Simulation summary

Mn3Ni5 (Cmmm) (-2% [010] uniaxial strain) was studied in PBEsol, where its first-shell Ni bond distance (max.) equals 2.577 angstrom and its average strain perpendicular to the loading direction equals 0.760 %. Within BEEF-vdW, AlFe2Rh2SiTi2 (P-4m2) (keeping the Ti2Fe2Rh2GaAl lattice) is found to have a computed band gap of 0.00 eV. BaO3Sr3 (Imm2) was studied in r2SCAN (remark: doubtful), where its electron band mass equals 0.34 m₀. Sc2CI2 (R-3m) (started as C2/m) was studied in HSE06+D3, where its computed band gap equals 0.71 eV.